Simulation summary

## 3R-MoSSe in R3m, -3% biaxial strain in the (0001) plane
optB88-vdW results
lowest optical phonon at the zone centre (negative if imaginary): 201.1 cm⁻¹

## 2H-MoTe2 in P63/mmc, -1.5% biaxial strain in the (0001) plane
DFT-LDA results
mean electron effective mass: 0.44 electron masses

## monoclinic TaMoCo3Ni3 in Pm, (001) biaxial strain, ε_∥ = -2.25%, ε_⊥ = 0
GGA-PBE results
density of states within about 0.2 eV of the Fermi level: 0.629 states/eV per atom
energy relative to the unstrained cell: 23.22 meV/atom
mean in-plane stress, positive in tension: -14.47 GPa

## rhombohedral Sb2SSeTe in R3m, (0001)-plane biaxial strain: +1.5%
PBE+D3(BJ) results
lattice constant a: 4.119 Å
lattice constant c: 27.75 Å
density: 5.892 g/cm³
mean distance to the nearest neighbour: 2.870 Å
shortest distance from S to its first shell of neighbours: 2.728 Å
longest distance from S to its first shell of neighbours: 2.728 Å

## B2 nickel monoaluminide in Pm-3m, uniaxial strain ∥ [001]: +1.2%
EAM (force field) results
lowest optical phonon at the zone centre (negative if imaginary): 321.4 cm⁻¹

## cubic FeNi2O4 in Fd-3m, (001)-plane biaxial strain: +1.5%
GGA-PBE results
remark: doubtful
density: 5.891 g/cm³
mean distance to the nearest neighbour: 1.855 Å
shortest distance from O to its first shell of neighbours: 1.806 Å
longest distance from O to its first shell of neighbours: 2.016 Å
strain normal to the (001) plane: -2.538 %

## monoclinic InGaAl2O6 in Cm, (010) biaxial strain, ε_∥ = +3%, ε_⊥ = 0
GGA-PBEsol results
mean electron effective mass: 0.28 electron masses

## orthorhombic KAgAlF5 in Pmmm
PBE+D3 results
mean electron effective mass: 0.68 electron masses

## Ag3Cu3Sn2 in P-6m2, +2.4% uniaxial strain along [1-100]
r2SCAN meta-GGA results
volume: 16.7 Å³ per atom

## monoclinic GaAl7As4Sb4 in Cm, (100) biaxial strain, ε_∥ = +3%, ε_⊥ = 0
GGA-PBEsol results
calculated band gap: 0.27 eV

## rhombohedral Y3Pd4 in R-3, uniaxial strain ∥ [0001]: +1.5%
MEAM (force field) results
volume: 20.4 Å³ per atom

## tetragonal LaBiAl2O6 in I-42m, uniaxial strain ∥ [001]: -1%
SevenNet-0 (machine-learned potential) results
volume: 11.0 Å³ per atom

## tetragonal CoPt2Si6 in I4/mmm
AM05 results
density of states within about 0.2 eV of the Fermi level: 0.162 states/eV per atom

## trigonal Ga2AlAs3 in P3m1
GGA-PBEsol results
lattice constant a: 3.996 Å
lattice constant c: 19.75 Å
density: 4.757 g/cm³
mean distance to the nearest neighbour: 2.451 Å
shortest distance from As to its first shell of neighbours: 2.450 Å
longest distance from As to its first shell of neighbours: 2.470 Å

## orthorhombic Ge5Si in Imm2
optB88-vdW results
calculated band gap: 0.00 eV

## tetragonal BaLuNi2O5 in P4/mmm
PBE+U results
net magnetic moment: 0.33 μB per atom

## Ruddlesden-Popper strontium orthostannate in I4/mmm, (001) biaxial strain, ε_∥ = +2%, ε_⊥ = 0
GLLB-SC results
mean electron effective mass: 0.42 electron masses

## orthorhombic ScZr2V in Pmm2
GGA-PBE results
density of states within about 0.2 eV of the Fermi level: 1.182 states/eV per atom
mean Fermi velocity: 2.215 10⁵ m/s
spin polarisation near the Fermi level: 4.62 %
largest spin moment on one atom: 1.353 μB

## 2H-tin disulfide in P-3m1, (0001)-plane biaxial strain: -1.6%
DFT-LDA results
volume: 21.4 Å³ per atom

## monoclinic CoNi3Ge2Si2 in Pm, (001)-plane biaxial strain: +1.5%
GGA-PBEsol results
volume: 12.5 Å³ per atom

## palladium
r2SCAN meta-GGA results
density: 11.79 g/cm³
mean distance to the nearest neighbour: 2.767 Å
lattice constant a: 3.913 Å
mean distance from the Pd site to its 12 nearest neighbours: 2.767 Å
measured: density = 12.02 g/cm³ (at STP), a = 3.88 Å

## aluminum antimonide, (001)-plane biaxial strain: -1.5%
GGA-PBE results
mean electron effective mass: 0.31 electron masses
measured: unstrained AlSb (zincblende, F-43m): electron mass = 0.39 m_e

## orthorhombic ordered Ga0.2Al0.8P in Imm2, +1% uniaxial deformation along [010], cell otherwise fixed
LAK results
calculated band gap: 2.31 eV

## monoclinic ordered Sn0.5Si0.5O2 in P2, uniaxial strain ∥ [010]: -2%
PET-OMat-S (machine-learned potential) results
energy relative to the unstrained cell: 0.708 meV/atom
uniaxial stress, positive in tension: -0.697 GPa